Calculated properties

Calculations on a shorted FeCAP made of (001)-oriented Pca21 Hf0.5Zr0.5O2 and Mo(110) electrodes (8 cation planes thick, ordered alloy, bcc Mo strained to fit the film, abrupt single-domain model, polarization counted from cubic fluorite, with 1 O added for each outermost cation at its top interface, polarized toward the top interface, planes counted from the interface that the polarization points away from) with r2SCAN+rVV10 (remark: not checked against measurements) yield a density of states at the Fermi level in cation plane 1 of 0.085 per eV per cation, a density of states at the Fermi level in cation plane 2 of 0.0047 per eV per cation, a density of states at the Fermi level in cation plane 3 of 0.00026 per eV per cation, a density of states at the Fermi level in cation plane 4 of 2.2e-05 per eV per cation, a density of states at the Fermi level in cation plane 5 of 1.9e-05 per eV per cation and a density of states at the Fermi level in cation plane 6 of 0.00025 per eV per cation. With RPBE, we obtain for Pt on Ir's site in fcc Ir (Fm-3m) (remark: the same calculation in PBEsol missed its lab check) a relaxation volume of 1.2 Å³, a slope of the formation energy with tensile biaxial strain in the (111) plane of -36 meV/% and a slope of the formation energy with tensile strain under uniaxial stress along [100] of -11 meV/%. With ωB97M-V/SMD//B3LYP-D4, we obtain for the aqueous cleavage of the Si-O bond of SiF3-OSi(NH2)3 (a cluster model of silicon oxynitride) by acid hydrolysis with H3O⁺ (3 further explicit waters, etchant at 1 mol/L, associative path) (remark: this method missed its lab check) a gas-phase electronic part of the Gibbs energy barrier at 25 °C of 21.1 kJ/mol, a continuum solvation part of the Gibbs energy barrier at 25 °C of 18.1 kJ/mol, a zero-point part of the Gibbs energy barrier at 25 °C of -9.2 kJ/mol, a thermal enthalpy part of the Gibbs energy barrier at 25 °C of 1.2 kJ/mol and an entropic (-TΔS) part of the Gibbs energy barrier at 25 °C of -2.5 kJ/mol. Calculations on an O atom (bonded to 1 In and 3 Zn; 3.27 Å from the defect) at interstitial H (charge +1; as a hydroxyl; nearest metals Zn at 2.5 Å, Zn at 2.5 Å, Zn at 2.5 Å, Zn at 2.6 Å and Zn at 2.7 Å) in a-In-Zn-O (cation ratio In:Zn = 1:3) with r2SCAN (remark: such values missed their lab check; a learned potential made the glass) yield a quadrupole coupling C_Q of ¹⁷O of -2.31 MHz and a field-gradient asymmetry η of 0.40. With ωB97M-V//ωB97X-D3(BJ), we obtain for the gas-phase dissociation Ti(C5Me5)(OMe)2 → Ti(OMe)2 + C5Me5 (remark: not checked against measurements) a bond dissociation energy at 0 K of 3.89 eV. Calculations on NbN (Fm-3m) (stretched along [111], otherwise unconstrained) with r2SCAN (remark: in r2SCAN the structure is unstable, or nearly so, even before it's strained) yield a transverse strain (perpendicular to the load and to [1-10], at 1% tensile strain) of -0.4 %, a transverse strain (perpendicular to the load and to [1-10], at 2.5% tensile strain) of -1.0 %, a transverse strain (perpendicular to the load and to [1-10], at 5% tensile strain) of -1.9 %, a transverse strain (perpendicular to the load and to [1-10], at 7.5% tensile strain) of -2.8 %, a transverse strain (perpendicular to the load and to [1-10], at 10% tensile strain) of -3.7 % and a transverse strain (perpendicular to the load and to [1-10], at 12.5% tensile strain) of -4.6 %. With PBEsol ΔSCF on r2SCAN geometries, we obtain for the point defect Rh_Hf in ordered Hf0.5Zr0.5O2 (Pc) (polar orthorhombic phase, Hf and Zr in alternate (001) planes, charge -3, atom: O with 1 Rh at 2.07 Å, 1 Hf at 2.08 Å and 2 Zr at 2.10 to 2.26 Å, 2.1 Å from the defect) (remark: such values missed their lab check) a core-level O 1s binding-energy shift (relative to the same site in the perfect crystal) of -0.45 eV and a core-level O 1s binding-energy shift (relative to the mean over O's sites in the perfect crystal) of -0.22 eV. With r2SCAN, we obtain for Rh (Fm-3m) ([111] tensile test under a steady hydrostatic tensile preload of 2 GPa, otherwise free to deform, stress and strain zeroed after preloading) (remark: run without spin, though a magnetic state lies lower at the highest stress; past the first instability in r2SCAN) a lowest phonon frequency (over a small supercell's wavevectors without the translations, negative if imaginary, at 10% tensile strain) of -1.31 THz and a lowest phonon frequency (over a small supercell's wavevectors without the translations, negative if imaginary, at 17.5% tensile strain) of -3.41 THz. Calculations on the (O_i + H_i) complex in diamond cubic Si (Fd-3m) (M_tot = 0 μ_B at q = +1, M_tot = 1 μ_B at q = 0) with r2SCAN (remark: one charge is never the lowest (negative U)) yield a mass-weighted displacement ΔQ between the charge states (+1/0) of 0.77 amu^½ Å and a largest displacement of an atom between the charge states (+1/0) of 0.08 Å. With LAK on r2SCAN geometries, we obtain for 4H-SiC (P63mc) with Ge on 6.25% of the Si sites (3.0×10²¹ cm⁻³) (periodic array of neutral dopants, site beside 4 C (hexagonal), at the undoped r2SCAN lattice, site symmetry 3m, no spin-orbit coupling) (remark: not checked against measurements; another form is close in energy, and other methods may prefer it) a band velocity relative to the undoped band's (corrected for the array's band folding, conduction band, at the level that one electron per dopant would reach) of 0.98, a spectral weight kept by the unfolded band (conduction band, at the level that one electron per dopant would reach) of 98 %, a share of the band on Ge (conduction band, at the level that one electron per dopant would reach) of 2.8 % and a share of the band on the replaced atom before doping (conduction band, at the level that one electron per dopant would reach) of 4.7 %. Calculations on the dissociation of adsorbed HfNI into adsorbed HfN and I on Hf/N-terminated HfN(100) with r2SCAN+rVV10//rev-vdW-DF2 (remark: this method puts whole depositions too far uphill; the program warned about an electronic state) yield a reaction energy (each species adsorbed separately) of 0.35 eV. Calculations on one He atom in H-free amorphous silicon oxycarbide with 9 at.% C (Si42C10O64 model) (saddle point at the diffusion bottleneck in one simulation cell, ring of 6 Si + 1 C + 5 O, center 1.78 Å from the nearest unperturbed host atom, closest contact d(He–O) = 2.16 Å) with r2SCAN+rVV10 (remark: the glass is a bond-switching model) yield a harmonic wavenumber of the guest with the glass held still (highest mode) of 590 cm-1 and a harmonic wavenumber of the guest with the glass held still (2nd highest mode) of 450 cm-1. With r2SCAN, we obtain for an In atom (neighbours O at 2.04, 2.13, 2.22, 2.25 and 2.34 Å; nearest metal Zn at 3.11 Å; 4.52 Å from the defect) at an O vacancy (charge +1; the missing O was bonded to 2 In and 2 Zn; nearest metals Zn at 1.8 Å, Zn at 1.9 Å, In at 2.0 Å, In at 2.4 Å and Ga at 3.7 Å) in amorphous In-Ga-Zn-O (In:Ga:Zn = 2:1:1) (remark: not checked against measurements; a learned potential made the glass; it may ionize in a larger cell; this method's Ga and In couplings were 30 to 70% too small in two measured radicals; the isotropic part lacks core polarization; this form is never the stable one in HSE06) an isotropic ¹¹⁵In hyperfine coupling of 331 MHz, a principal ¹¹⁵In hyperfine value (smallest in size) of 326 MHz, a principal ¹¹⁵In hyperfine value (middle in size) of 326 MHz and a principal ¹¹⁵In hyperfine value (largest in size) of 342 MHz. With r2SCAN, we obtain for interstitial W in Al5W (P6322) (remark: this method missed its lab check on diffusion in compounds; its lowest form is W on Al's site plus Al interstitial; a lower path may exist; may depend on the cell's size) a migration barrier (in the basal plane) of 1.27 eV, an activation energy of diffusion, formation plus migration (in the basal plane, stoichiometric crystal at 300 °C) of 7.52 eV, a saddle-point energy relative to the unreconstructed defect (in the basal plane) of 0.40 eV, a migration barrier (along c) of 1.34 eV, an activation energy of diffusion, formation plus migration (along c, stoichiometric crystal at 300 °C) of 7.59 eV and a migration barrier counted from the lowest metastable state on its path (along c) of 1.02 eV. Calculations on the gas-phase dissociative ionization e⁻ + Ir(iPr-amd)(CO)2 → Ir(CO)2 + iPr-amd⁺ (rearranged) + 2 e⁻ (iPr-amd: N,N'-diisopropylacetamidinato) with PBE0-D3(BJ)//ωB97X-D3(BJ) (remark: not checked against measurements) yield a thermochemical threshold energy at 0 K of 10.08 eV. Calculations on La4B4Cl5 (C2/m) (r2SCAN structure, axes b < c < a) with PBEsol + Boltzmann transport with a constant mean free path (remark: not checked against measurements) yield a transverse orbital magnetoresistance Δρ/ρ (averaged over three axes, with field times mean free path at 100 T nm) of 1.9 %, a transverse orbital magnetoresistance Δρ/ρ (averaged over three axes, with field times mean free path at 1000 T nm) of 70 %, a longitudinal orbital magnetoresistance Δρ/ρ (averaged over three axes, with field times mean free path at 100 T nm) of 1.3 % and a longitudinal orbital magnetoresistance Δρ/ρ (averaged over three axes, with field times mean free path at 1000 T nm) of 29 %. With r2SCAN+rVV10 on rescaled r2SCAN geometries, we obtain for He trapped at a vacancy of N in TaN (P-6m2) (He next to 2 N and 4 Ta) (remark: not checked against measurements) a binding energy of interstitial He to the vacancy (positive if they attract, without zero-point energy) of 1.54 eV and a binding energy of interstitial He to the vacancy (positive if they attract, with zero-point energy from r2SCAN) of 1.62 eV. Calculations on an In atom (bonded to 5 O and 1 H; to 5 O without the defect; 1.99 Å from the defect) at interstitial H (charge -1; as H on metal; nearest metals Ga at 1.8 Å, In at 2.0 Å, Ga at 2.8 Å, Ga at 3.0 Å and Ga at 3.2 Å) in amorphous In-Ga-Zn-O (In:Ga:Zn = 2:3:1) with r2SCAN (remark: not checked against measurements; a learned potential made the glass; usually not the lowest form at this charge; without the cell's charged background, about 0.2 eV higher per unit of positive charge; with the core hole its sign may differ) yield an initial-state In 1s binding-energy shift (relative to its element's mean in the defect-free film) of 0.01 eV and an initial-state In 1s binding-energy shift (relative to the same atom without the defect) of -0.23 eV. Calculations on N_O in amorphous Ga-Zn oxide (Ga:Zn = 1:2) (EF at CBM, vs. ½N2 and ½O2, original O-site coordination: 1 Ga (1.89 Å) + 3 Zn (1.96, 2.01, 2.02 Å)) with HSE06 (relaxed in HSE06) (remark: a learned potential made the glass; not checked against measurements, and a related check on crystals missed; one site in one model) yield a formation energy (charge +1) of 5.48 eV, a formation energy (charge 0) of 4.73 eV and a formation energy (charge -1) of 3.76 eV. Calculations on the reaction Al(CH3)2Cl2* → Al(CH3)Cl2* + CH3* on Al-terminated Al3Ti(110) with optB88-vdW//rev-vdW-DF2 (remark: the same calculation in rev-vdW-DF2 missed its lab check) yield an activation barrier from the adsorbed reactant of 1.04 eV. With r2SCAN, we obtain for an O atom (bonded to 3 In and 2 Zn; to 2 In and 2 Zn without the defect; 3.83 Å from the defect) at an O vacancy (charge +2; the missing O was bonded to 3 In and 1 Zn; nearest metals Zn at 2.1 Å, In at 2.2 Å, In at 2.5 Å, In at 2.7 Å and Zn at 3.4 Å) in a-In-Zn-O (cation ratio In:Zn = 1:1) (remark: such values missed their lab check; a learned potential made the glass) a quadrupole coupling C_Q of ¹⁷O of -2.59 MHz and a field-gradient asymmetry η of 0.55. With LAK on r2SCAN geometries, we obtain for a Ga atom (bonded to 4 O; 2.98 Å from the defect) at interstitial H (charge -1; as H on metal; nearest metals Zn at 1.7 Å, In at 1.9 Å, Zn at 2.5 Å, Ga at 3.0 Å and In at 3.1 Å) in amorphous In-Ga-Zn-O (In:Ga:Zn = 3:1:1) (remark: such values missed their lab check; a learned potential made the glass; usually not the lowest form at this charge) a quadrupole coupling C_Q of ⁷¹Ga of 11.2 MHz. Calculations on an In atom (with a share of the trapped electrons; neighbours O at 2.10, 2.23, 2.25, 2.36 and 2.44 Å; nearest metal In at 2.79 Å; 5.1 Å from the defect) at interstitial H (charge -1; as a hydroxyl; nearest metals Zn at 2.4 Å, Ga at 2.5 Å, Ga at 2.5 Å, In at 2.7 Å and Zn at 3.2 Å) in non-crystalline InGaZnO4 with LAK on r2SCAN geometries (remark: such values missed their lab check, which had only other elements; a learned potential made the glass; metals trap two of the electrons, and in HSE06 such forms are almost never as stable as charge +1; includes a lasting rearrangement of the glass) yield a quadrupole coupling C_Q of ¹¹⁵In of -299 MHz and a field-gradient asymmetry η of 0.76. Calculations on the gas-phase reaction Si(NMe2)3(acac) → Si(NMe2)3 + acac (acac: acetylacetonato) with a collision-limit estimate on ωB97M-V//PBE0-D3(BJ) (remark: not checked against measurements) yield a log10 of an upper bound on the high-pressure rate constant in s⁻¹ (200 °C) of -26.6, a log10 of an upper bound on the high-pressure rate constant in s⁻¹ (300 °C) of -18.3 and a log10 of an upper bound on the high-pressure rate constant in s⁻¹ (400 °C) of -12.4.